Calculated properties

Calculations on an isolated Ir adatom on Al(111) under 3% biaxial tensile strain with r2SCAN+rVV10 yield a nearest-neighbor Al distance at the saddle point of the minimum-barrier hop of 2.31 Å, an adatom height at the transition state of the easiest hop, relative to the clean surface's outermost atom of 1.52 Å, a Bader charge at the transition state for the most favourable hop of -2.31 e and an abs(m_s) of the adatom from Hirshfeld partitioning, saddle point of the lowest-barrier hop of 0.00 μB.